Simulation summary

When wurtzite GaN with Mg on 37.5% of the cation sites and W on 12.5% of the cation sites (stress-free, one quasi-random Ga24Mg18W6N48 cell) is calculated with DFT-HSE06 (remark: the same calculation in r2SCAN+rVV10 missed its lab check), the optical permittivity perpendicular to c is 5.36 and the optical permittivity along c is 5.67.
We ran RPBE//rev-vdW-DF2 on the reaction IrCl(CO)3(g) + 1/2 SiH4(g) → Ir(s) + 1/2 SiCl2(g) + 3 CO(g) + H2(g) (remark: this method missed its lab check, putting depositions too far uphill) and found that its electronic reaction energy is 1.99 eV, its reaction free energy with each gas at 1 bar (200 °C) is -0.12 eV, its reaction free energy with each gas at 1 bar (300 °C) is -0.52 eV and its reaction free energy with each gas at 1 bar (400 °C) is -0.92 eV.
We ran HSE06 (relaxed in HSE06) on interstitial H in amorphous In-Zn oxide (In:Zn = 5:1) (174-atom sample no. 5, Fermi level at the conduction band minimum, against ½H2) (remark: a learned potential made the glass; not checked against measurements; includes a lasting rearrangement of the glass) and found that its formation energy at the most stable site (charge -1, as a hydroxyl beside two trapped electrons) is -0.16 eV.
When the reaction cyclo[C(CHCH2)CHCHCHCH]* + O* → cyclo[C(CHCH)CHCHCHCH]* + OH* on Rh(111) is calculated with harmonic transition-state theory on optB88-vdW//rev-vdW-DF2 (remark: the same calculation in rev-vdW-DF2 missed its lab check on barriers), the log10 of the forward rate constant in s⁻¹ (200 °C, per site at unit coverages) is -2.0, the log10 of the forward rate constant in s⁻¹ (300 °C, per site at unit coverages) is 0.7, the log10 of the forward rate constant in s⁻¹ (400 °C, per site at unit coverages) is 2.5 and the log10 of the backward rate constant in s⁻¹ (300 °C, per site at unit coverages) is 3.1.
We ran a collision-limit estimate on r2SCAN-D4//PBE0-D3(BJ) on the gas-phase reaction Mo(CO)5(thf) → Mo(CO)5 + THF (thf: tetrahydrofuran) (remark: not checked against measurements) and found that its log10 of an upper bound on the high-pressure rate constant in s⁻¹ (200 °C) is 6.7, its log10 of an upper bound on the high-pressure rate constant in s⁻¹ (300 °C) is 8.8 and its log10 of an upper bound on the high-pressure rate constant in s⁻¹ (400 °C) is 10.2.
When self-trapped holes (a peroxide at charge +2) in amorphous In-Ga-Zn oxide (In:Ga:Zn = 1:4:1) (on atoms within a few Å of an O site at the top of the valence band, originally bonded to Ga at 1.84 Å, Zn at 2.04 Å, Ga at 2.18 Å, In at 2.27 Å, Fermi level at the conduction band minimum, against the perfect film) is calculated with HSE06 (relaxed in HSE06) (remark: a learned potential made the glass; not checked against measurements, and a related check on crystals missed; one site in one model; includes a lasting rearrangement of the glass), the formation energy (charge +2) is 3.69 eV and the formation energy (charge +1) is 1.98 eV.
When the post-reaction complex of the ligand exchange GaF3 + Zn(C2H5)2 → Ga(C2H5)F2 + Zn(C2H5)F in the gas phase (multiplicity: singlet) is calculated with PW6B95-D3(BJ)//ωB97X-D3(BJ) (remark: not checked against measurements), the enthalpy at 298 K relative to the separated reactants is -218.1 kJ/mol.
When the reaction SiH2OH* → SiHOH* + H* on W(110) is calculated with harmonic transition-state theory on RPBE//rev-vdW-DF2, the log10 of the backward rate constant in s⁻¹ (300 °C, per site at unit coverages) is 8.9.
When the reaction N-H* + HfCp(NMe2)3 → N-Hf(C5H5)(NMe2)2* + HNMe2 (HfCp(NMe2)3 = (cyclopentadienyl)tris(dimethylamido)hafnium) at a full inhibitor layer of hexafluoroacetylacetone (enol) (bound by Hhfac + NH2* → C5HO2F6* + NH3; 1.7 per nm²), less one molecule per cell, on amorphous Si3N4 with 4.3×10¹⁴ cm⁻² NH2 and 4.3×10¹⁴ cm⁻² NH (surface cell area 1.16 nm²) is calculated with r2SCAN+rVV10 (remark: one patch of a glass that a learned potential made; the slab has a lower form), the reacting H-N distance at the transition state (shorter of two) is 1.30 Å, the reacting H-N distance at the transition state (longer of two) is 1.32 Å, the reacting Hf-N distance at the transition state (shorter of two) is 2.23 Å and the reacting Hf-N distance at the transition state (longer of two) is 2.59 Å.
When one H2 molecule in a-Ta2O5 (most favorable site in one cell, center to nearest glass atom 2.59 Å before insertion, shortest contact after insertion 2.36 Å for H–O) is calculated with r2SCAN+rVV10 (remark: not checked against measurements; a learned potential made the glass), the solution energy (from the free gas, negative if bound) is -0.10 eV and the zero-point correction to the solution energy is 0.09 eV.
When the reaction Hf(NO3)4 → HfN4O12* (with its ring open) at a full inhibitor layer of acetic acid (bound by AcOH → C2H3O2* + ½ H2; 6.7 per nm²) on bare copper(111) (surface cell area 1.48 nm²) is calculated with rev-vdW-DF2//r2SCAN+rVV10 (remark: not checked against measurements; an unconfirmed saddle; the inhibitors move aside, over an unknown barrier), the transition-state energy (relative to the separated reactants) is 0.65 eV and the activation barrier (from the adsorbed state) is 1.23 eV.
We ran HSE06 (partly with r2SCAN force constants) + T-matrix and Boltzmann transport on Na on Hf's site in monoclinic HfO2 (P21/c) (charge -3, no free-carrier scattering, averaged over directions) (remark: the same calculation in r2SCAN missed its lab check on dopants that give free carriers; the defect's scattering is probably a little low; the host's anharmonic force constants fit less well than usual) and found that its lattice thermal conductivity at 300 K (1e17 defects/cm³) is 13.1 W/(m K), its lattice thermal conductivity at 300 K (1e18 defects/cm³) is 13.0 W/(m K), its lattice thermal conductivity at 300 K (1e19 defects/cm³) is 12.7 W/(m K), its lattice thermal conductivity at 300 K (1e20 defects/cm³) is 10.4 W/(m K) and its lattice thermal conductivity at 300 K (1e21 defects/cm³) is 5.31 W/(m K).
We ran LAK on r2SCAN geometries on an O atom (bonded to 3 In; 2.68 Å from the defect) at an O vacancy holding two H (charge +2; as one H on metal and a hydroxyl; the missing O was bonded to 3 In and 1 Zn; nearest metals In at 1.9 Å, In at 2.3 Å, Zn at 2.6 Å, In at 2.8 Å and In at 3.4 Å) in amorphous oxide with a metal composition of In:Ga:Zn = 10:1:1 (remark: such values missed their lab check; a learned potential made the glass) and found that its quadrupole coupling C_Q of ¹⁷O is 0.67 MHz.
We ran r2SCAN-D4//PBE0-D3(BJ) on the gas-phase reaction TeH(tBu) → TeH2 + Me2C=CH2 (remark: not checked against measurements) and found that its reaction enthalpy at 298 K is 79.0 kJ/mol.
We ran r2SCAN-D4/SMD//B3LYP-D4 on the reaction of H3O⁺(aq) with the TiO2 model cluster Ti(OH)2F-OTi(OH)3 that hydrolyzes the Ti–O bond (hydrolytic pathway, 1 M etchant, 3 added explicit waters) (remark: this method missed its lab check; includes the metal's uptake of water; the metal may hold too few waters; forms with a further bridge, which can be much lower, were left out) and found that its Gibbs energy of the reactant complex relative to the separated reactants (25 °C) is -4.7 kJ/mol, its Gibbs energy of the transition state relative to the separated reactants (Ti-O breaks, 25 °C) is 29.1 kJ/mol and its Gibbs energy of the product complex relative to the separated reactants (25 °C) is 24.9 kJ/mol.
When NaHg2 (P6/mmm) (structure optimized with r2SCAN) is calculated with HSE06 + Boltzmann transport with a constant relaxation time (remark: the same calculation in r2SCAN missed its lab check on Hall coefficients for a constant mean free path; the lattice has imaginary phonons at 295 K in one or more functionals; a component's sign depends on the scattering that is assumed), the ordinary weak-field Hall coefficient at 295 K (negative if electron-like) (field along a) is -0.628 ×10⁻¹⁰ m³/C, the ordinary weak-field Hall coefficient at 295 K (negative if electron-like) (field along c) is 0.681 ×10⁻¹⁰ m³/C and the ordinary weak-field Hall coefficient at 295 K (negative if electron-like) (averaged over directions) is -0.192 ×10⁻¹⁰ m³/C.